Calculations on Si-doped wurtzite GaN with Si on 12.5% of cation sites and charge-compensating vacancies on 4.17% of cation sites (stress-free, one quasi-random Ga40Si6N48 cell) with r2SCAN+rVV10 (remark: not checked against measurements) yield a vL along c at constant D of 8.27 km s⁻¹.
With r2SCAN+rVV10, we obtain for the reaction Si-N + H2 → Si-H + H-N of one molecule with one Si-N bond in hydrogenated amorphous silicon carbonitride (SiCN:H) with 39% H (modelled as Si36N22C28H54) (at one 1.73 Å bond picked as typical, with the attacked Si bonded to 2 N and 2 C, and the leaving N to 1 H and 2 Si at angles of 121° and 123° to the bond, with the molecule beside it, before it reacts) (remark: the glass is a bond-switching model) a d(Si–N) between the attacked and leaving atoms of 1.73 Å, a distance of the molecule's attacking hydrogen atom from the attacked silicon atom of 3.25 Å, a H–H separation between the attacking and transferring atoms of the molecule of 0.75 Å and a distance d(N–H) between the leaving and transferred atoms of 3.17 Å.
With DFT-r2SCAN, we obtain for an In atom (bonded to 5 O; 2.47 Å from the defect) at an O vacancy holding two H (charge +2; as one H on metal and a hydroxyl; the missing O was bonded to 2 In and 2 Zn; nearest metals In at 2.0 Å, Zn at 2.2 Å, In at 2.4 Å, Zn at 2.7 Å and Zn at 3.1 Å) in amorphous multicomponent oxide with In, Ga and Zn cations in a mole ratio of 3:1:1 (remark: not checked against measurements; a learned potential made the glass; without the cell's charged background, about 0.2 eV higher per unit of positive charge; with the core hole its sign may differ) an initial-state In 1s core-level binding energy shift relative to the In average in the defect-free film of 0.33 eV and a defect-induced initial-state shift in the In 1s binding energy of the same atom of 0.36 eV.
With optB88-vdW//rev-vdW-DF2, we obtain for the reaction Ru(PF2)(PF3)* → Ru(PF2)* + PF3* on Ru(0001) (remark: this method puts whole depositions too far uphill) a ΔE_rxn (species adsorbed separately) of 0.04 eV.